We ran TM on ZrSnO4 (I-4m2) (+0.8% biaxial strain in the (001) plane) and found that its atomic volume is 14 Å3/atom.

We ran HISS on HgZnSe2 (I-42d) (at 4.5 GPa) and found that its atomic volume is 24 Å3/atom.